DFT (r2SCAN) predicts that a nitrogen-for-oxygen substitution paired with a silicon-for-aluminum substitution in sapphire (Al2O3) (charge 0, C1 symmetry, atom: the defect's Si, with 1 N and 5 O as neighbours) has a largest principal self-force constant with all other atoms frozen of 33.9 eV/Å², an intermediate principal value of the onsite force-constant tensor Φii (all other atoms clamped) of 24.4 eV/Å² and a smallest eigenvalue of the on-site force-constant matrix with all other atoms held fixed of 21.3 eV/Å².

B2GP-PLYP-D3(BJ)//ωB97X-D3(BJ) gives the electron-attachment-induced fragmentation of vapor-phase CF3CH2I into CF3CH2⁻ and neutral I (parent molecule: 1,1,1-trifluoro-2-iodoethane) (remark: not checked against measurements) a 0 K thermochemical limit for the reaction of 0.86 eV.

ωB97M-V/SMD//B3LYP-D4 gives the hydrolysis of the Si-Si bond in Si(OH)3-SiH3 (a cluster model of silicon) in aqueous solution (microsolvated by 4 additional waters, in pure water, associative channel) (remark: this method missed its lab check; the change with temperature is unreliable) a largest free energy barrier at 80 °C measured from the reactants or any preceding minimum of 103.1 kJ/mol, a log10 of the reaction rate per bond in 1/s from the Eyring equation for pure water at 80 °C of -2.4, a largest free energy barrier at 160 °C measured from the reactants or any preceding minimum of 118.2 kJ/mol and a log10 of the reaction rate per bond in 1/s from the Eyring equation for pure water at 160 °C of -1.3.

LAK on r2SCAN geometries gives an In atom (bonded to 6 O at 2.14 to 2.28 Å) in In-Ga-Zn oxide (amorphous, 2:1:1 metal atomic ratio) (non-defective cell, melt-quench realization 2) (remark: such values missed their lab check, which had only other elements; a learned potential made the glass) a ¹¹⁵In quadrupole coupling C_Q (eQV_zz/h) of 122 MHz.

r2SCAN with semicore states gives a Zn atom (bonded to 4 O at 1.95 to 2.05 Å) in In-Ga-Zn oxide (amorphous, 5:1:6 metal atomic ratio) (non-defective cell, melt-quench realization 1) (remark: such values missed their lab check; a learned potential made the glass) a ⁶⁷Zn C_Q of 22.9 MHz.

DFT (r2SCAN) predicts that substitutional Bi on the Si site at the (111) extrinsic stacking fault in C1 Si1 (#216) (defect charge of +1) (remark: not checked against measurements) has a dopant segregation energy at the site closest to the fault plane, taken from the side of the polar fault with the lower dopant energy, negative values meaning segregation is favored of 0.205 eV and a dopant segregation energy at the most favorable site near the fault, taken from the side of the polar fault with the lower dopant energy, negative values meaning segregation is favored of 0.055 eV.

scalar-relativistic r2SCAN predicts that an isolated Ne⁰–La⁰ atom pair (lowest-lying state found, unrestricted orbitals) (remark: spin-contaminated, so the true ground state's may differ) has a difference between the numbers of majority- and minority-spin electrons at 2.6 Å of 1.

r2SCAN+rVV10//rev-vdW-DF2 gives AlHF_ad → AlH_ad + F_ad on Al-terminated γ-TiAl (110) (remark: the same calculation in rev-vdW-DF2 missed its lab check; the slab's lower magnetic state isn't used) a forward activation barrier from the adsorbed reactant of 0.56 eV.

r2SCAN on r2SCAN+rVV10 geometries predicts that one Ar atom in Al3O3N with an amorphous structure (guest in the most stable position of one cell, its centre 2.48 Å from the nearest atom of the empty glass, nearest guest–host pair Ar–O at 2.71 Å) (remark: not checked against measurements; a learned potential made the glass) has a solution energy E_sol (gas-phase reference, negative = bound) of 1.26 eV.

RPBE on r2SCAN geometries predicts that Rh on Ta's site in amorphous Ta50N32O18 (mean over sites) (remark: not checked against measurements; a learned potential made the glass; some hops end in hardly any well; some hops differ from the host atom's; sites were chosen for an easy hop of the host's atom) has an Ea(vacancy hop) − Ea(Ta self-hop), from barrier difference minus vacancy binding of 0.32 eV.

r2SCAN+rVV10 gives lead-doped HfO2, monoclinic P21/c polymorph, 9.38% cation-site substitution, 4.69% of O sites vacant as compensation (stress-free, Hf29Pb3O61 SQS supercell, one configuration) a density of 10.197 g/cc and an effective polar phonon wavenumber of 320 1/cm.

rev-vdW-DF2 predicts that cyclo[CCHCHCHCH] adsorbed on N-terminated ε-TaN(10-11) (remark: this method missed its lab check) has a formation energy referenced to gas-phase CH4 and H2 of 3.84 eV.

ωB97M-V//r2SCAN+rVV10 predicts that the ligand transfer F* + Si(CH3)4 → CH3* + SiF(CH3)3, which hands CH3 to a top Si atom (originally bonded to 3 O and 1 F) on F-covered amorphous SiO2 (4.1 F atoms/nm²) (simulation cell with a 1.45 nm² cross-section parallel to the surface) (remark: r2SCAN+rVV10 missed its lab check on barriers; one patch of a glass that a learned potential made) has a reaction barrier with respect to the adsorbed reactant of 2.61 eV, an ETS − E_separated reactants of 2.09 eV, an ETS − E_products(ads) of 2.73 eV and an effective activation energy Ea,eff (largest uphill climb from any state to a later one, desorption included) of 2.61 eV.

r2SCAN+SOC + Boltzmann transport with a constant mean free path gives Lu1 Os2 Si2 (#139) (geometry optimized at the r²SCAN level) (remark: the same calculation in r2SCAN missed its lab check) an apparent charge-carrier density from the modulus of the mean Hall constant at 295 K of 3.72 ×10²² cm⁻³ and a Hall mobility per nanometre of carrier mean free path (T = 295 K) of 1.33 cm²/(V s).

ωB97X-D3(BJ) predicts that gaseous NiHBr⁻ (doublet, anion of: bromohydridonickel) has an ω_1 (harmonic, 4 modes in ascending order) of 246 1/cm, an ω_2 (harmonic, 4 modes in ascending order) of 446 1/cm, an ω_3 (harmonic, 4 modes in ascending order) of 448 1/cm and an ω_4 (harmonic, 4 modes in ascending order) of 1716 1/cm.

DFT (r2SCAN) predicts that the recoil ejection of Cl from the surface of (2×1)-reconstructed Si(100) surface with one H per dimer atom, to which 0.8 HCl per nm² are then added (outermost Cl atom with 1 Cl-Si bond to the surface, recoil along the outward surface normal, 1.18 nm² cell, 0 K) (remark: Bader's method divides the host's own bonds unreliably) has an avg. Bader charge (bonded Si neighbors, pre-kick) of 0.57 e.

PBE0-D3(BJ)//ωB97X-D3(BJ) gives gaseous FeOBr (name: bromooxoiron) (remark: not checked against measurements) an IP_vert of 10.53 eV, an EA_vert of 2.52 eV, an EA_ad of 2.58 eV and a VDE of the anion of 2.69 eV.

HSE06 ΔSCF on r2SCAN+rVV10 geometries gives a surface Hf atom (bonded to 4 O, and to Cl of the adsorbate; 0.9 Å below the adsorbate-free surface's top heavy atom) beside reacted SiMe3Cl (split into C3H9Si (on O) and Cl (on Hf)) on bare monoclinic HfO2(001) (coverage 0.95 per nm²) (remark: its lab check passed, but had no case like this; the surface is metastable, as it has a lower form; other products may be lower; less sure for a transition metal in a compound) a ΔBE(Hf 4f7/2) vs. the substrate peak of 0.01 eV.

ωB97M-V//ωB97X-D3(BJ) predicts that the gas-phase ion-pair formation e⁻ + HfF3(NMe2) → HfF2(NMe2)⁺ + F⁻ + e⁻ (remark: not checked against measurements) has a 0 K thermochemical limit for the reaction of 10.37 eV.

r2SCAN+SOC + Boltzmann transport with a constant mean free path predicts that In2 Zr1 (#141) (geometry optimized at the r²SCAN level) (remark: not checked against measurements) has a transverse ordinary magnetoresistance Δρ/ρ0 (three-axis mean, B × mean free path = 100 T·nm) of 2.6 %, a transverse ordinary magnetoresistance Δρ/ρ0 (three-axis mean, B × mean free path = 1000 T·nm) of 61 %, a longitudinal orbital magnetoresistance Δρ/ρ at Bℓ = 100 T nm, averaged over three axes of 1.2 % and a longitudinal orbital magnetoresistance Δρ/ρ at Bℓ = 1000 T nm, averaged over three axes of 27 %.

r2SCAN+rVV10 gives one He atom in organosilicate glass (SiCOH) with two methyl groups to three Si (modelled as Si27C18O45H54) (at one cell's lowest site, centred 2.96 Å from the nearest atom of the undisturbed glass, closest contact He to O 2.98 Å, at rest) (remark: the glass is a bond-switching model) an ω_harm of the guest (highest mode, fixed host) of 110 1/cm, a harmonic wavenumber ν̃ of the 2nd highest guest mode in a rigid glass matrix of 80 1/cm and a 3rd highest harmonic eigenfrequency of the guest with the glass immobilised of 60 1/cm.

transition-state theory on HSE06-D3(BJ)//r2SCAN+rVV10 gives the reaction H* + H* → H2(g) (recombinative desorption) at the two atoms of one dimer (Ge-H and Ge-H) on H/Si(001)-(2×1) (cell cross-section 2.36 nm² parallel to the surface) (remark: r2SCAN+rVV10 missed its lab check on barriers) a base-10 logarithm of the barrier-crossing rate constant in s⁻¹ at 400 °C of -3.0, a base-10 logarithm of the barrier-crossing rate constant in s⁻¹ at 600 °C of 0.8, a base-10 logarithm of the barrier-crossing rate constant in s⁻¹ at 800 °C of 3.2 and a base-10 logarithm of the barrier-crossing rate constant in s⁻¹ at 1000 °C of 4.9.

rev-vdW-DF2 gives SiHI2 adsorbed on Si-terminated CoSi2(111) precovered with 6.3 I per nm² (1.12 nm² of surface per periodic cell) (remark: this method missed its lab check on clean surfaces) a formation energy taking HI(g), SiH4(g) and H2(g) as reference states of -1.64 eV.

RPBE ΔSCF on r2SCAN+rVV10 geometries predicts that a C atom (bonded to 3 H and C) of intact adsorbed butanal on pristine TiN(100) (adsorbed at a surface density of 0.86 × 10¹⁴ per cm²) (remark: not checked against measurements; the hole is probably overscreened in this small cell; a charge-transfer final state, so the main line may lie higher) has a core-level C 1s binding-energy shift (relative to C bonded to 3 H and C in gaseous butanal, after adding the adsorbate-free surface's work function) of -2.16 eV.

rev-vdW-DF2 predicts that the decomposition of adsorbed SiCl4 to adsorbed SiCl3 and adsorbed Cl on silicon-terminated TiSi(210) (indexed with b < c < a) (remark: not checked against measurements) has a ΔE_rxn (species adsorbed separately) of -1.75 eV.

PBEsol ΔSCF on r2SCAN geometries gives a magnesium-for-aluminum substitution paired with a nitrogen-site vacancy in wurtzite AlN (#186) (charge 0, atom: N with 3 Al at 1.84 to 1.85 Å and 1 Mg at 2.01 Å, 2.0 Å from the defect) (remark: such values missed their lab check) a ΔEB(N 1s) relative to the perfect crystal of -0.67 eV.

HSE06 on r2SCAN geometries gives a Ga atom (neighbours O at 1.89, 1.93, 2.04 and 2.17 Å; H at 1.97 Å; nearest metal Ga at 2.72 Å; 1.76 Å from the defect) with the most spin in its sphere at an O vacancy holding one H (charge 0; as H on metal; the missing O was bonded to 2 Ga and 1 Zn; nearest metals Ga at 1.8 Å, Zn at 2.0 Å, Ga at 2.2 Å, Ga at 2.6 Å and Ga at 2.8 Å) in amorphous gallium zinc oxide with an atomic Ga:Zn ratio of 5:1 (remark: not checked against measurements; a learned potential made the glass; this method's Ga and In couplings were 30 to 70% too small in two measured radicals; the isotropic part lacks core polarization; this form is never the stable one in HSE06) an a_iso for ⁶⁹Ga of 2045 MHz, a smallest-magnitude principal component of the ⁶⁹Ga HFC tensor of 2002 MHz, a ⁶⁹Ga HFC tensor principal value of intermediate magnitude of 2002 MHz and a principal value of A(⁶⁹Ga) with the largest magnitude of 2131 MHz.

hybrid DFT (HSE06) predicts that an O vacancy (charge +1; the missing O was bonded to 2 Ga and 1 Zn; nearest metals Ga at 1.8 Å, Ga at 2.0 Å, Zn at 2.5 Å, Zn at 3.1 Å and In at 3.3 Å) in melt-quenched amorphous InGaZnO4 (quench rate 270 K/ps) (remark: not checked against measurements; a learned potential made the glass) has a relative energy E_rel (zero at the mean of the two neighboring charge states, positive for a never-stable form) of 1.48 eV.

a collision-limit estimate on ωB97M-V//PBE0-D3(BJ) predicts that the gas-phase reaction [ZnFCl]2 → 2 ZnFCl (remark: not checked against measurements) has a log10(k∞,max/s⁻¹) at 200 °C of 2.7, a log10(k∞,max/s⁻¹) at 300 °C of 5.3 and a log10(k∞,max/s⁻¹) at 400 °C of 7.1.

r2SCAN on r2SCAN+rVV10 geometries predicts that intact adsorbed SiMe3(OMe) on clean (0001) surface of ruthenium (adsorbed at a surface density of 0.99 × 10¹⁴ per cm²) has a WF after adsorption of 3.66 eV.

HSE06-D3(BJ)//r2SCAN+rVV10 gives the etch step (*N)2SiF2 + H2(g) → (*N)SiHF2 + *NH (H2 breaking the Si-N back bond; once the site has reacted with 1 HF; the site also has a dative bond to *NH2) on β-Si3N4(0001) with 6.0 NH2 and 6.0 NH per nm² (1.50 nm² cell) (remark: not checked against measurements) an adsorption energy before reaction (negative if bound) of -0.10 eV.

RPBE//rev-vdW-DF2 predicts that the elementary step HCOOH* → HCOO* + H* on CO-covered Rh(111) with 9.9 preadsorbed CO per nm² (1.01 nm² of surface per periodic cell) (remark: the barrier may be too high, as the path starts above the reactants' lowest state; the reactant is unbound in this method, so this means little) has a forward activation barrier from the adsorbed reactant of 1.18 eV.